DFT results

Task: estimate the PBEsol ΔSCF on r²SCAN+rVV10 geometries result for an O atom (bonded to O and 2 Hf of the surface) of adsorbed atomic O on amorphous HfO2 with 6.7 F per nm² (coverage 0.84 per nm²) (remark: not checked against measurements; one small patch, and a learned potential made the glass; the surface is metastable, as it has a lower form; a bond of the surface opens; less sure, as electrons probably drifted into a level that the hole pulls down).
Answer: core-level O 1s binding-energy shift (relative to O bonded to 2 H in gaseous H2O) -2.05 eV

Task: estimate the LAK ΔSCF on r²SCAN geometries result for an O atom (neighbours In at 2.07 Å (which has 5 O), In at 2.13 Å (5 O), In at 2.17 Å (5 O), In at 2.42 Å (6 O); 3.99 Å from the defect) at an O vacancy (charge +2; the missing O was bonded to 2 In and 1 Zn; nearest metals Zn at 1.5 Å, In at 2.1 Å, Zn at 2.7 Å, In at 2.9 Å and Zn at 3.1 Å) in amorphous InZnO_x (In/Zn = 2/1) (remark: not checked against measurements; a learned potential made the glass; without the cell's charged background, about 0.2 eV higher per unit of positive charge).
Answer: core-level O 1s binding-energy shift (relative to its element's mean in the defect-free film) -0.21 eV

Task: estimate the r²SCAN ΔSCF result for the La_Zr–Ta_Zr center in baddeleyite (zirconium dioxide) (charge 0, atom: O with 1 Ta at 1.96 Å and 2 Zr at 2.16 to 2.21 Å, 2.0 Å from the defect) (remark: such values missed their lab check).
Answer: core-level O 1s binding-energy shift (relative to the same site in the perfect crystal) 0.39 eV, core-level O 1s binding-energy shift (relative to the mean over O's sites in the perfect crystal) 0.17 eV, initial-state part of the O 1s shift (relative to the same site in the perfect crystal) 0.46 eV and final-state (screening) part of the O 1s shift (relative to the same site in the perfect crystal) -0.07 eV

Q: What does r²SCAN ΔSCF give for an O atom (neighbours In at 2.14 Å (which has 6 O), In at 2.16 Å (6 O), In at 2.17 Å (5 O), In at 2.21 Å (5 O); 3.04 Å from the defect) at an O vacancy (charge 0; the missing O was bonded to 3 In; nearest metals In at 2.3 Å, In at 2.3 Å, In at 2.4 Å, In at 2.8 Å and In at 3.2 Å) in amorphous In-Zn oxide (In:Zn = 5:1) (remark: not checked against measurements; a learned potential made the glass)?
A: The core-level O 1s binding-energy shift (relative to its element's mean in the defect-free film) is 0.19 eV.

Q: What does r²SCAN ΔSCF give for an O atom (neighbours In at 2.11 Å (which has 6 O), In at 2.18 Å (4 O), In at 2.24 Å (5 O), In at 2.52 Å (7 O); 3.46 Å from the defect) at an O vacancy holding one H (charge -1; as H on metal; the missing O was bonded to 2 In and 2 Ga; nearest metals In at 1.6 Å, In at 2.0 Å, Ga at 2.2 Å, Ga at 3.0 Å and Ga at 3.3 Å) in amorphous InGaO_x (In/Ga = 2/1) (remark: not checked against measurements; a learned potential made the glass; it may ionize in a larger cell; metals trap two of the electrons, and in HSE06 such forms are almost never as stable as charge +1; includes a lasting rearrangement of the glass; without the cell's charged background, about 0.2 eV higher per unit of positive charge)?
A: The core-level O 1s binding-energy shift (relative to its element's mean in the defect-free film) is -1.21 eV.

Task: estimate the HSE06 ΔSCF result for an O atom (bonded to 2 Hf at 2.02 to 2.06 Å and 1 In at 2.04 Å; 3.1 Å from the defect's centre; 1.2 Å into the amorphous HfO2 from the interface) at interstitial H (charge +1; 1.0 Å into the amorphous In2O3 from the interface) in a stack of amorphous HfO₂ on an amorphous In₂O₃ substrate (remark: atoms' shifts narrowly missed their lab check; one small model of the interface).
Answer: core-level O 1s binding-energy shift (relative to the same atom without the defect) 0.42 eV

Task: estimate the HSE06 ΔSCF on r²SCAN+rVV10 geometries result for an O atom (bonded to H and C, and to Ti of the surface; donating an H bond to F) of intact adsorbed acetylacetone (enol) on fluorinated anatase TiO₂ (101) with 5.2 terminal F per nm² plus 5.2 bridging F per nm² (adsorption density 0.86 nm⁻²) (remark: not checked against measurements; a bond of the surface opens).
Answer: core-level O 1s binding-energy shift (relative to O bonded to H and C in gaseous Hacac) 2.00 eV

Task: estimate the r²SCAN ΔSCF result for the Al_Sc–Hᵢ center in cubic scandia (charge +1, on the Sc site with 6 O at 2.12 Å, atom: O with 1 H at 0.99 Å, 1 Al at 2.06 Å, 3 Sc at 2.24 to 2.39 Å and 1 O at 2.60 Å, 1.0 Å from the defect) (remark: such values missed their lab check).
Answer: core-level O 1s binding-energy shift (relative to the perfect crystal) 2.43 eV, initial-state part of the O 1s shift (relative to the perfect crystal) 1.69 eV and final-state (screening) part of the O 1s shift (relative to the perfect crystal) 0.74 eV